DFT results

When the Al0.75Ga0.25As0.9375Sb0.0625/GaAs1−xSbx (x = 0.125) heterojunction (substrate: InP(001)) is calculated with HSE06 + SOC, the ΔEc (second layer relative to the first layer) is -0.528 eV, the ΔEv (first layer relative to the second layer) is -0.457 eV, the calculated bandgap of the first layer is 1.55 eV and the calculated bandgap of the second layer is 0.569 eV.

When Sb(0001) on TiO2(101) (anatase structure) is calculated with r2SCAN+rVV10 (remark: this method failed a lab check: a work of adhesion's change between two substrates), the work of separation W_sep is 0.340 J/m^2, the work of adhesion (limited to the metal's work of cohesion) is 0.337 J/m^2 and the wetting angle θ is 83.1 °.

When Ta2Se3(10-1)/Cs2PtCl6(100) is calculated with r2SCAN+rVV10 (remark: this method failed a lab check: work of separation), the work of separation W_sep is 0.180 J/m^2.

We ran r2SCAN+rVV10 with HSE06 band edges on the Ba2Bi2O5(100)/Cu2ZnSiS4(010) heterojunction and found that its ΔEv (film relative to the substrate) is -0.776 eV and its ΔEc (film relative to the substrate) is -0.747 eV.